DFT results

amorphous HfO2 sandwiched between TiN(001) electrodes, Hf atom (bonded to 7 O at 2.05 to 2.81 Å and 1 N at 2.82 Å; bonded to the added O; 2.8 Å into the amorphous HfO2 from the electrode's outer plane) at interstitial O (1.7 Å into the amorphous HfO2 from the electrode's outer plane) in a stack by LAK ΔSCF on r2SCAN geometries (remark: atoms' shifts narrowly missed their lab check; one small model of the interface; the stack has a lower, rebuilt form; includes a wider rearrangement of the stack; atoms move off their sites; without the defect, a final state screened by an electron from the metal, up to 1 eV under the poorly screened one; a final state screened by an electron from the metal, up to 1 eV under the poorly screened one; the frozen core made Hf's shifts 21% too large in test molecules) => ΔBE (Hf 4f, same atom, with defect minus without) 1.04 eV
hafnon (HfSiO4), V_Hf, charge -4, atom: Hf with 8 O at 1.96 to 2.43 Å, 3.5 Å from the defect by PBEsol ΔSCF on r2SCAN geometries (remark: such values missed their lab check, which had only other elements; the frozen core may make Hf's shifts 10 to 20% too large) => Hf 4f core-electron binding energy shift (ΔCEBE) relative to the pristine lattice -1.45 eV
monoclinic HfO2 in P21/c, #14, Sc_Hf, charge -1, atom: Hf with 7 O at 2.02 to 2.27 Å, 3.3 Å from the defect by PBEsol ΔSCF on r2SCAN geometries (remark: such values missed their lab check, which had only other elements; the frozen core may make Hf's shifts 10 to 20% too large) => Hf 4f core-electron binding energy shift (ΔCEBE) relative to the pristine lattice -0.27 eV